With LDA, we obtain for ScSr2TaO6 in Pmm2 (remark: doubtful: it includes the strain energy of another functional's geometry) a formation energy of -3.5 eV per atom. With SevenNet-0 (machine-learned potential), we obtain for Zr2Pd3AlCl2 in I-4m2 (remark: doubtful: it includes the strain energy of another functional's geometry) a formation energy of -0.9 eV per atom. Calculations on PbGeBi2 in R3m with PBE+D3(BJ)+SOC (remark: doubtful: it includes the strain energy of another functional's geometry) yield a formation energy of 0.2 eV per atom. With revPBE+D3(BJ), we obtain for SnSi3O8 in P3m1 (remark: doubtful: it includes the strain energy of another functional's geometry) a formation energy of -1.9 eV per atom. Calculations on HfZrGe2O8 in P-4m2 with SevenNet-l3i5 (machine-learned potential) yield a formation energy of -2.3 eV per atom. With PBEsol, we obtain for ordered Sn0.4Ge0.3Si0.3 in Imm2 (remark: doubtful: it includes the strain energy of another functional's geometry) a formation energy of 0.1 eV per atom. Calculations on YLuIn2O6 in I-42m with MACE-MPA-0+D3(BJ) (machine-learned potential) yield a formation energy of -2.5 eV per atom. With r2SCAN, we obtain for WFe in Cmmm (remark: doubtful: it includes the strain energy of another functional's geometry) a formation energy of 0.2 eV per atom. Calculations on Au3Ag3Sn2 in P-6m2 with PBE+D3 (remark: doubtful: it includes the strain energy of another functional's geometry) yield a formation energy of 0.0 eV per atom. Calculations on Fe3SiO5 in Pmn21 with PBE+U yield a formation energy of -2.1 eV per atom. With PBE+D3(BJ), we obtain for AgAlNF in P3m1 a formation energy of -0.2 eV per atom. Calculations on Fe3O2F4 in Pmn21 with PBE (remark: not the ground state) yield a formation energy of -1.7 eV per atom.